Calculated properties

With GGA-PBEsol, we obtain for wurtzite AlN with Mg on 12.5% of the cation sites and compensating vacancies on 4.17% of the N sites (stress-free, one quasi-random Al42Mg6N46 cell) a longitudinal wave velocity along the c axis at constant electric displacement of 9.98 km s⁻¹.
Calculations on e + MnO → Mn+ + O- + e (ion-pair production, gas phase) with ωB97M-V//ωB97X-D3(BJ) (remark: not checked against measurements) yield a thermodynamic threshold (T = 0 K) of 9.59 eV.
With GGA-PBEsol, we obtain for Pca2₁ ZrO₂ with 3.12% Sr on cation sites, compensated by vacancies on 1.56% of O sites ((001) film at +1% biaxial strain, one quasi-random Zr31SrO63 cell, uniform polarization reversal with oxygen crossing the cation planes, through Pbcm) (remark: the same calculation in r2SCAN+rVV10 missed its lab check; real films switch at far lower fields) an intrinsic coercive field from the maximum slope of the switching path, forward of 14.9 MV/cm and a backward intrinsic coercive field (maximum-slope estimate from the switching path) of 14.9 MV/cm.
With r2SCAN+rVV10, we obtain for HF/diamond(100)-2×1 (bare, symmetric dimers) (coverage 0.99 per nm², intact) (remark: this method missed its lab check; a lower magnetic state wasn't used) an energy of adsorption, negative when adsorption is favorable of -0.22 eV.
Calculations on the reaction Co(CH3CH(CH3)NC(CH2)NCH(CH3)CH3)(iPr-amd)* → Co(iPr-amd)* + CH3CH(CH3)NC(CH2)NCH(CH3)CH3* on Si-terminated CoSi2(111) (iPr-amd: N,N'-diisopropylacetamidinate) with optB88-vdW//rev-vdW-DF2 (remark: the same calculation in rev-vdW-DF2 missed its lab check) yield a barrier height from the adsorbed reactant to the transition state of 0.63 eV.
Calculations on gaseous SiMe(NHMe) (name: methyl(methylamido)silicon) with ωB97X-D3(BJ) yield a zero-point energy correction of 2.491 eV.
With r2SCAN+rVV10//rev-vdW-DF2, we obtain for a layer of N adatoms on the Si-terminated HfSi(210) surface (b < c < a setting) (1.07 nm² cell) (remark: not checked against measurements; the surface itself rearranges; may be far too high, as forms that rebuild the surface were set aside) a mean energy of formation per adsorbate from N₂(g) at 15.9 per nm² of -1.31 eV and a mean energy of formation per adsorbate from N₂(g) at 16.8 per nm² of -1.25 eV.
With r2SCAN+rVV10, we obtain for a pseudomorphic Ta film on Au(111) (2 monolayers) an E_vac − EF of 5.07 eV, a minimum first-layer–substrate Au distance of 2.85 Å, a Bader partial charge per atom in the first layer of 0.47 e, a top-layer spin magnetic moment per atom (Hirshfeld, absolute value) of 0.00 μB and a d-band center of the top layer relative to the Fermi level of 1.21 eV.
Calculations on the N_O-V_O associate in wurtzite ZnO (P6₃mc) (in its lowest form at each charge) with HSE (remark: not checked against measurements) yield a relaxation volume of the defect with charge -1, electron chemical potential at the VBM of -6.3 Å3, a relaxation volume for q = -1, EF at the CBM of -8.9 Å3, a change in formation energy per unit tensile biaxial strain in the (001) plane for charge state -1 with the Fermi level at the valence band maximum of 87 meV/%, a strain derivative of the defect formation energy for uniaxial stress along [100] (tensile strain positive), charge state -1, EF at the VBM, minimum over defect orientations of 22 meV/% and a maximum strain derivative of the defect formation energy over orientations, uniaxial tension along [100], charge state -1, Fermi level at the VBM of 30 meV/%.
Calculations on SiH2(NEt2)2 adsorbed on Si(110), with one H on each top Si atom (coverage 0.60 per nm², intact) with r2SCAN+rVV10 yield a substrate deformation energy E_def,sub of 0.01 eV, an adsorbate strain energy (distortion/interaction analysis) of 0.01 eV, an interaction energy of adsorbate and substrate frozen in their adsorbed geometries of -0.57 eV and an adsorption energy contribution from nonlocal vdW correlation of -0.43 eV.
With r²SCAN, we obtain for interstitial H next to interstitial H in monoclinic HfO2 (P21/c) (net spin 0 μB at charge 0 and 1 μB at charge -1) (remark: one charge is never the lowest (negative U); one vibration describes it poorly; one charge would lose its carrier to a band; the host also self-traps holes; from an extrapolated curve; such barriers missed their lab check, and real ones can be far lower) a hole capture barrier Eb (classical, CCD, initial charge state q = -1) of 2.42 eV and a Marcus barrier for valence-band hole capture by the -1 charge state of 2.14 eV.
With ωB97M-V//ωB97X-D3(BJ), we obtain for the gas-phase dissociation AlMe2(NMe2)⁻ → AlMe(NMe2) + CH3⁻ (remark: not checked against measurements; the ion is at best metastable) a D(0 K) of 3.32 eV.
With r2SCAN ΔSCF on r2SCAN+rVV10 geometries, we obtain for an N atom (in C6H18HfN3; bonded to 2 C and Hf; one of 2 alike) of the adsorbed product of the step O-H* + Hf(NMe2)4 → O-Hf(NMe2)3* + HNMe2 on amorphous InGaZnO4 with 6.9 OH per nm² (coverage 0.86 per nm²) (remark: its lab check passed, but had no case like this; one small patch, and a learned potential made the glass; the surface is metastable, as it has a lower form; the product may have lower forms) a N 1s binding energy (referenced to the vacuum level of the adsorbate-free surface, calibrated to one measured line) of 402.35 eV.
Calculations on Niᵢ in wurtzite GaN (charge +2, spin 1, about C3v symmetry, nucleus: Ga with 4 N at 1.91 to 2.01 Å and 1 Ni at 2.63 Å, 2.63 Å from the atom with the most spin, mean of 3 alike) with HSE (remark: the sign means little, as η is near 1) yield a ⁶⁹Ga quadrupole coupling constant of 23.5 MHz and an asymmetry parameter η of 0.93.
With ωB97M-V/SMD//B3LYP-D4 with no outer waters, we obtain for the monoanion [CrO(O₂)₂(OH)]⁻ in water solution (roughly pentagonal pyramidal, singlet, ligand bound by 4 O; ligand, in any protonation state: peroxide) a Cr IAO atomic charge of 1.39 e, an average net charge per O₂ ligand from IAO population analysis of -0.75 e, an intrinsic atomic orbital (IAO) partial charge of the oxo ligand of -0.40 e, an IAO charge on the hydroxide ligand of -0.48 e and a max q_IAO(H) of 0.388 e.
Calculations on perovskite SrHfO3 with 1 Hf for Sr and 1 Sr vacancy in 8 formula units (lowest arrangement found, stress-free, space group Pmm2, pseudocubic axes a ≤ b ≤ c) with GGA-PBEsol (remark: the same calculation in PBEsol on the r2SCAN+rVV10 structure missed its lab check) yield an optical relative permittivity parallel to a of 4.47, an optical dielectric constant along the b axis of 4.38 and an ε^∞_cc of 4.41.